First-principles data

formula & space group & system & functional & remark & result \\
\hline
ScZrTi₂P₂ (scandium zirconium titanium phosphide) & #107 & neutral Ti monovacancy, relative to the pure elements, supercell of 30 atoms & DFT-r2SCAN & - & formation energy 1.28 eV \\
Ag₂PdO₂ (silver palladium oxide) & #71 & (010) surface, 9.0 Å slab & DFT (LDA) & doubtful: it includes the strain energy of another functional's geometry & surface energy γ 1.07 J m⁻² \\